δ-TiCu, +1.2% [100] uniaxial strain
functional: PET-OMat-S (machine-learned potential)
lowest optical phonon at the zone centre (negative if imaginary): 196.9 cm⁻¹

Co$_{6}$PtMn (P4/mmm)
functional: SevenNet-0 (machine-learned potential)
lowest optical phonon at the zone centre (negative if imaginary): 76.42 cm⁻¹

Bi2Sb2Se3Te3 (Cm), at 4.5 GPa
functional: PET-MAD-S 1.6+D3(BJ) (machine-learned potential)
lowest optical phonon at the zone centre (negative if imaginary): 35.97 cm⁻¹

titanium orthosilicate (F-43m)
functional: DFT (PBEsol)
lowest optical phonon at the zone centre (negative if imaginary): 18.86 cm⁻¹

Au$_{4}$N$_{3}$Br$_{3}$ (C2)
functional: PET-MAD-S 1.6 (machine-learned potential)
lowest optical phonon at the zone centre (negative if imaginary): -128.7 cm⁻¹

Ta4GeC3 (P-43m)
functional: MACE-MPA-0 (machine-learned potential)
lowest optical phonon at the zone centre (negative if imaginary): 48.79 cm⁻¹

TiSi (Cmmm)
functional: PET-OMat-S (machine-learned potential)
lowest optical phonon at the zone centre (negative if imaginary): 143.7 cm⁻¹

tin dioxide (P4$_{2}$/nmc)
functional: DFT (PBE)
lowest optical phonon at the zone centre (negative if imaginary): 92.23 cm⁻¹

Al$_{3}$PAsSb (P3m1), applied [0001]–[11-20] shear of +0.75%
functional: DFT (r2SCAN)
lowest optical phonon at the zone centre (negative if imaginary): 58.85 cm⁻¹

Si2GeSn (P-4m2), +1% biaxial strain in the (110) plane
functional: PET-MAD-S 1.6 (machine-learned potential)
lowest optical phonon at the zone centre (negative if imaginary): 88.59 cm⁻¹

zinc blende gallium antimonide (F-43m), +2% biaxial strain in (001), no Poisson relaxation
functional: DFT (PBEsol)
lowest optical phonon at the zone centre (negative if imaginary): 210.9 cm⁻¹

zirconium disulfide, 2D sheet, uniaxial Δa/a$_{0}$ = +0.75%, with a the shortest lattice vector
functional: DFT (PBE)
lowest optical phonon at the zone centre (negative if imaginary): 142.7 cm⁻¹

LiAg$_{2}$ (P-62m)
functional: MACE-MPA-0 (machine-learned potential)
lowest optical phonon at the zone centre (negative if imaginary): 40.84 cm⁻¹

InLiO (P4/mmm)
functional: DFT (PBEsol)
lowest optical phonon at the zone centre (negative if imaginary): 84.39 cm⁻¹

LiIrZn$_{2}$ (Fm-3m)
functional: MACE-MPA-0 (machine-learned potential)
lowest optical phonon at the zone centre (negative if imaginary): 144.9 cm⁻¹

marcasite iron ditelluride, +2% [010] uniaxial strain
functional: DFT (PBE)
lowest optical phonon at the zone centre (negative if imaginary): 109.3 cm⁻¹

InGaSeTe (Cm)
functional: PET-OMAD-S+D3(BJ) (machine-learned potential)
lowest optical phonon at the zone centre (negative if imaginary): 33.92 cm⁻¹

NiAs-type CrSb (P63/mmc), at 15 GPa
functional: MACE-MPA-0 (machine-learned potential)
lowest optical phonon at the zone centre (negative if imaginary): 162.9 cm⁻¹

Zn2SSe (R3m)
functional: DFT (PBEsol)
lowest optical phonon at the zone centre (negative if imaginary): 43.81 cm⁻¹
mean electronic relative permittivity: 6.679
long-wavelength refractive index (mean over directions): 2.584
birefringence (extraordinary less ordinary index): 0.008

SiGe (P1), external pressure of 2.5 GPa
functional: GFN1-xTB (tight binding)
lowest optical phonon at the zone centre (negative if imaginary): 77.02 cm⁻¹

Al$_{2}$CoCu (P4/mmm), +2.4% [110] uniaxial strain
functional: DFT-LDA
lowest optical phonon at the zone centre (negative if imaginary): 158.8 cm⁻¹

Ta$_{2}$Ru$_{2}$CN$_{3}$ (P3m1)
functional: MACE-MPA-0 (machine-learned potential)
lowest optical phonon at the zone centre (negative if imaginary): -62.50 cm⁻¹

LiInCl$_{4}$ (R-3m), external pressure of 2 GPa
functional: DFT (PBEsol)
lowest optical phonon at the zone centre (negative if imaginary): -77.01 cm⁻¹

WMoSe$_{4}$ (P-6m2), ε$_{biax}$ = +1.2% in the (0001) plane
functional: PBE+D3(BJ)
lowest optical phonon at the zone centre (negative if imaginary): 27.50 cm⁻¹

Ti$_{2}$TaNbSi$_{8}$ (Cm)
functional: PET-MAD-S 1.6 (machine-learned potential)
lowest optical phonon at the zone centre (negative if imaginary): 115.6 cm⁻¹

AsTaO$_{4}$ (Cmmm), constrained to the SbTaO$_{4}$ lattice
functional: DFT (PBEsol)
lowest optical phonon at the zone centre (negative if imaginary): -270.9 cm⁻¹
mean electronic relative permittivity: 8.144

R8 silicon (R-3), ε$_{biax}$ = -2% in the (0001) plane
functional: DFT (r2SCAN)
lowest optical phonon at the zone centre (negative if imaginary): 142.8 cm⁻¹

alpha-germanium telluride
functional: DFT-LDA
lowest optical phonon at the zone centre (negative if imaginary): 77.72 cm⁻¹

rock-salt NaBr (Fm-3m), +0.75% biaxial strain in the (111) plane
functional: DFT (PBE)
lowest optical phonon at the zone centre (negative if imaginary): 121.8 cm⁻¹
mean electronic relative permittivity: 2.825
long-wavelength refractive index (mean over directions): 1.681
birefringence (extraordinary less ordinary index): -0.003
lab value: unstrained NaBr (Fm-3m): electronic permittivity = 2.64 (low temperature), refractive index = 1.615 (n infinity, electronic long-wavelength limit)

In6P5As (C222), -2.4% biaxial strain in the (001) plane
functional: DFT (PBE)
lowest optical phonon at the zone centre (negative if imaginary): 54.97 cm⁻¹

vanadium ditelluride, 2D sheet
functional: DFT (PBEsol)
lowest optical phonon at the zone centre (negative if imaginary): 88.69 cm⁻¹

Zn$_{4}$Te$_{3}$Se (P-43m)
functional: DFT-LDA
lowest optical phonon at the zone centre (negative if imaginary): 56.74 cm⁻¹